Calculated properties

When complex of one oxygen vacancy and 2 hydrogen atoms near the m-HfO₂(001)/a-SiO₂ interface (0.5 Å from interface 2, on the monoclinic HfO₂ side) is calculated with TASK (remark: one site in one model; the passivant doesn't stay bonded at the defect; a nearby site is lower; a lower state of another sort isn't counted; includes a wider rearrangement of the stack; the same calculation in HSE06 missed its lab check), the CTL (+4/+2) relative to the m-HfO₂ VBM is 1.78 eV.